{"compound": "ordered CoGe0.5Si0.5", "space_group": "P21", "method": "PET-OMat-S (machine-learned potential)", "mean atomic volume [Å3/atom]": 11.7}
{"compound": "TiSi", "space_group": "Cmmm", "method": "DFT (PBEsol)", "mean atomic volume [Å3/atom]": 14.1}